[r2SCAN+rVV10, for the best-conducting or the mean polarisation] Mo3Sc2ZnN6 (No. 156), wavelength: 633, thickness: 10 (remark: above a zero of ε1 at 1.35 eV that is too damped to count): energy of the lowest-lying plasmon mode for the most conducting or the mean polarization = 13.99 eV
[PBEsol, for the best-conducting or the mean polarisation] Ti7O8N3 (No. 12), wavelength: 555, thickness: 200: energy of the lowest-lying plasmon mode for the most conducting or the mean polarization = 1.68 eV
[r2SCAN, for the best-conducting or the mean polarisation] Cu3NiSiS5 (P1), wavelength: 555, thickness: 200 (remark: above a zero of ε1 at 1.84 eV that is too damped to count): energy of the lowest-lying plasmon mode for the most conducting or the mean polarization = 19.33 eV
[r2SCAN, for the best-conducting or the mean polarisation] ZnCu3Mg2 (No. 194): energy of the lowest-lying plasmon mode for the most conducting or the mean polarization = 11.91 eV
[r2SCAN, for the best-conducting or the mean polarisation] RhAlSr2O6 (No. 194): energy of the lowest-lying plasmon mode for the most conducting or the mean polarization = 0.86 eV
[r2SCAN, for the best-conducting or the mean polarisation] Cu3NaS3 (No. 194): energy of the lowest-lying plasmon mode for the most conducting or the mean polarization = 2.08 eV
[r2SCAN, for the best-conducting or the mean polarisation] AlZn4O5 (No. 82): energy of the lowest-lying plasmon mode for the most conducting or the mean polarization = 2.00 eV
[r2SCAN, for the best-conducting or the mean polarisation] HfSc2S4 (No. 12) (remark: above a zero of ε1 at 1.94 eV that is too damped to count): energy of the lowest-lying plasmon mode for the most conducting or the mean polarization = 20.08 eV
[r2SCAN, for the best-conducting or the mean polarisation] 1T-RhTe2 (P-3m1) (remark: above a zero of ε1 at 5.53 eV that is too damped to count): energy of the lowest-lying plasmon mode for the most conducting or the mean polarization = 19.15 eV
[r2SCAN+rVV10, for the best-conducting or the mean polarisation] Y3SrTe3I2 (No. 156): energy of the lowest-lying plasmon mode for the most conducting or the mean polarization = 1.86 eV
[r2SCAN+rVV10, for the best-conducting or the mean polarisation] Pd4Mg4LiGeSb3 (No. 25): energy of the lowest-lying plasmon mode for the most conducting or the mean polarization = 2.11 eV
[r2SCAN, for the best-conducting or the mean polarisation] K6Na6WO6 (R-3): energy of the lowest-lying plasmon mode for the most conducting or the mean polarization = 2.58 eV